HfMg in R3̄m, no. 166; r²SCAN+SOC; average volume per atom: 21.8 Å³/atom
WS2 in P63/mmc; LDA; calculated energy band gap: 0.83 eV; vs observed: band gap 1.3 eV (2H, bulk)